First-principles data

DFT-HSE06 gives the silicon–aluminum complex (Si(Hf)–Al(Si)) in hafnon (HfSiO4) (charge 0, spin 1/2, about C1 symmetry, nucleus: Si with 6 O at 1.78 to 1.93 Å and 1 Si at 2.62 Å, part of the defect, 1.78 Å from the atom with the most spin) (remark: a lower, rearranged state exists; the isotropic part lacks core polarization) a ²⁹Si HFC Axx (principal value of smallest magnitude) of 19.7 MHz, a ²⁹Si hyperfine parameter A2 (principal values ordered by magnitude) of 20.7 MHz and a largest-magnitude principal value of the ²⁹Si hyperfine tensor of 21.0 MHz.
DFT-HSE06 predicts that the antimony–gold complex (Sb(Si)–Au(Si)) in diamond cubic Si (charge -1, spin 1/2, about Cs symmetry, nucleus: Si with 4 Si at 2.34 to 2.36 Å, 5.82 Å from the atom with the most spin, mean of 2 alike) (remark: the isotropic part lacks core polarization) has a ²⁹Si HFC Axx (principal value of smallest magnitude) of -8.94 MHz, a ²⁹Si hyperfine parameter A2 (principal values ordered by magnitude) of -9.20 MHz and a largest-magnitude principal value of the ²⁹Si hyperfine tensor of -14.8 MHz.
DFT-HSE06 predicts that the silicon–chlorine complex (Si(C)–Cl(C)) in 4H-SiC (4H polytype, charge +2, spin 1/2, on the hexagonal site of C and the quasi-cubic site of C, about Cs symmetry, nucleus: Si with 4 C at 1.88 to 1.89 Å and 1 Si at 2.64 Å, 2.64 Å from the atom with the most spin, mean of 2 alike) (remark: the isotropic part lacks core polarization) has a ²⁹Si HFC Axx (principal value of smallest magnitude) of -30.5 MHz, a ²⁹Si hyperfine parameter A2 (principal values ordered by magnitude) of -30.6 MHz and a largest-magnitude principal value of the ²⁹Si hyperfine tensor of -32.8 MHz.
DFT-HSE06 gives the silicon–hafnium complex (Si(N)–Hf(Si)) in β-Si3N4 (charge -2, spin 1/2, on the N site with 3 Si at a mean 1.74 Å, about C1 symmetry, nucleus: Si with 4 N at 1.70 to 1.75 Å, 5.11 Å from the atom with the most spin) (remark: the isotropic part lacks core polarization) a ²⁹Si HFC Axx (principal value of smallest magnitude) of -4.94 MHz, a ²⁹Si hyperfine parameter A2 (principal values ordered by magnitude) of -5.30 MHz and a largest-magnitude principal value of the ²⁹Si hyperfine tensor of -8.18 MHz.
DFT-HSE06 predicts that the oxygen–zirconium complex (O(i)–Zr(Si)) in α-quartz SiO2 (P3_221) (charge +1, spin 1/2, about C1 symmetry, nucleus: Si with 4 O at 1.60 to 1.63 Å, 4.16 Å from the atom with the most spin) (remark: the isotropic part lacks core polarization) has a ²⁹Si HFC Axx (principal value of smallest magnitude) of 0.12 MHz, a ²⁹Si hyperfine parameter A2 (principal values ordered by magnitude) of 0.15 MHz and a largest-magnitude principal value of the ²⁹Si hyperfine tensor of -0.53 MHz.
DFT-HSE06 predicts that Sn on Ge's site next to a vacancy of Si in zinc-blende SiGe (F-43m) (an ordered alloy, charge -1, spin 1/2, about Cs symmetry, nucleus: Si with 4 Ge at 2.40 to 2.46 Å, 4.54 Å from the atom with the most spin) (remark: sensitive to the k-mesh; the isotropic part lacks core polarization) has a ²⁹Si HFC Axx (principal value of smallest magnitude) of 4.70 MHz, a ²⁹Si hyperfine parameter A2 (principal values ordered by magnitude) of 4.75 MHz and a largest-magnitude principal value of the ²⁹Si hyperfine tensor of 7.81 MHz.
DFT-HSE06 gives N on O's site in ZrSiO4 (I41/amd) (charge +3, spin 1, about C1 symmetry, nucleus: Si with 4 O at 1.58 to 1.77 Å, 2.41 Å from the atom with the most spin) (remark: this charge is never the stable one; a lower, rearranged state exists; the isotropic part lacks core polarization) a ²⁹Si HFC Axx (principal value of smallest magnitude) of -18.7 MHz, a ²⁹Si hyperfine parameter A2 (principal values ordered by magnitude) of -19.0 MHz and a largest-magnitude principal value of the ²⁹Si hyperfine tensor of -26.0 MHz.